Computed values

r2SCAN+rVV10 gives AgBiS2 (C2/c) a formation energy per atom of -0.3 eV per atom. As measured, AgBiS2 (phase not stated) has a formation enthalpy of -118.6 kJ/mol, or -0.3073 eV/atom (298 K, EMF).

DFT-r2SCAN gives Mg2NiB6 (Pbam) a formation energy per atom of -0.2 eV per atom.

r2SCAN+rVV10 predicts that PbScTe2 (R-3m) has a formation energy per atom of -0.8 eV per atom.

DFT-r2SCAN gives La2Cu2In (P4/mbm) a formation energy per atom of -0.4 eV per atom.

DFT-r2SCAN predicts that Sc5Si4 (Pnma) has a formation energy per atom of -0.8 eV per atom.

DFT-HSE06 gives BaGeSiO5 (P21/m) a formation energy per atom of -2.6 eV per atom.

DFT-r2SCAN predicts that Ga5Al3GeO14 (R3) has a formation energy per atom of -2.4 eV per atom.

DFT-r2SCAN gives Sr2Ca3F10 (R-3m) a formation energy per atom of -4.2 eV per atom.

DFT-r2SCAN predicts that Mn4NiTe2 (I4/mcm) has a formation energy per atom of -0.3 eV per atom.

rev-vdW-DF2 gives La3In2Se5 (Cmmm) a formation energy per atom of -1.4 eV per atom.

DFT-r2SCAN predicts that Ba12Zr9W2O36 (Cmmm) has a formation energy per atom of -3.4 eV per atom.

DFT-r2SCAN predicts that BaHf6Ta2Sb4S24 (P-1) has a formation energy per atom of -1.3 eV per atom.

r2SCAN+D4 gives BiAl2O3F3 (Pnma) a formation energy per atom of -3.0 eV per atom.

DFT-r2SCAN gives SrLaAlZrO6 (R3) a formation energy per atom of -3.6 eV per atom.

DFT-r2SCAN gives ScIr5As (P4/mmm) a formation energy per atom of -0.4 eV per atom.

DFT-HSE06 gives GaAl2As2P (Cmc21) a formation energy per atom of -0.6 eV per atom.

optB86b-vdW gives HfSnCl2F4 (Cm) a formation energy per atom of -2.8 eV per atom.

DFT-r2SCAN gives Pd3Cu (P-3m1) a formation energy per atom of 0.0 eV per atom.

r2SCANh predicts that CuPdVO6 (P-421m) has a formation energy per atom of -1.2 eV per atom.

DFT-r2SCAN predicts that MnRu3Ga4 (Im-3m) has a formation energy per atom of -0.3 eV per atom.

r2SCAN+U gives CaPbV2O8 (C2) a formation energy per atom of -2.2 eV per atom.

r2SCAN+rVV10 predicts that BaB3 (P4/mmm) (ISPIN = 1) has a formation energy per atom of -0.4 eV per atom.

DFT-r2SCAN predicts that Li3SiS (R-3m) has a formation energy per atom of -0.9 eV per atom.

r2SCAN+U predicts that Ti2WO6 (P-31m) has a formation energy per atom of -2.8 eV per atom.

DFT-r2SCAN gives Na2ThOs4Si4 (I4/mmm) a formation energy per atom of -0.5 eV per atom.

r2SCAN+rVV10 predicts that TaSbO4F2 (Pnma) has a formation energy per atom of -2.5 eV per atom.

r2SCAN+U gives CuMg11Ni12O24 (C2/m) a formation energy per atom of -2.1 eV per atom.

DFT-PBEsol predicts that Al8Mo11ReN24 (Amm2) has a formation energy per atom of -0.9 eV per atom.

DFT-r2SCAN gives Ti2CN (Pmma) a formation energy per atom of -1.5 eV per atom.

r2SCAN+D4 predicts that Bi2Te3 (C2/m) has a formation energy per atom of -0.2 eV per atom. In experiments on Bi2Te3 (R-3m), the formation enthalpy is -77.4 kJ/mol, or -0.16 eV/atom (298 K).

DFT-r2SCAN gives LaNd2Ir6 (Imma) a formation energy per atom of -0.8 eV per atom.

DFT-r2SCAN predicts that Mg7Zn5O12 (P4/mmm) has a formation energy per atom of -2.4 eV per atom.